Be4IrTl (space group F-43m) by MS0 → computed bandgap 0.00 eV
ordered Mg0.5Zn0.5S0.25Se0.75 (space group No. 156) by DFT-HSE06 (remark: without LO-TO splitting) → ω_max(Γ) 370 cm-1
Sr2Li2CoO2S2 (space group No. 139), +1.5% uniaxial strain along [001], other dimensions held by DFT-r2SCAN → computed bandgap 0.00 eV
ordered Hf0.5Ti0.5NiSi4 (space group No. 10) by DFT-HSE06 → heat of formation -0.35 eV per atom
lithium yttrium sulfide LiYS2 (space group No. 123) by GW (G0W0 from r2SCAN) → computed bandgap 1.78 eV
Eu2NiPdZn2Al4 (space group Amm2) by DFT-r2SCAN → bulk modulus 77 GPa
tantalum niobium tungsten carbide TaNb2W3C3 (space group No. 156) by rSCAN → mean density of states in a window of roughly ±0.2 eV centred on E_F 0.338 states/eV per atom
Li2RaSiS4 (space group I-42m) by OFR2 → computed minimum direct band gap 2.890 eV